Ba3Cd2P4 (space group C2/m, monoclinic) | GGA-PBEsol | mean Cd-site bond distance (CN = 3): 2.653 Å
La4Cd4SiGe3 (space group C2, monoclinic) | GGA-PBEsol | mean Cd-site bond distance (CN = 3): 2.603 Å
Sr3Cd4Si2 (space group C2/m, monoclinic) | r²SCAN | mean Cd-site bond distance (CN = 3): 2.754 Å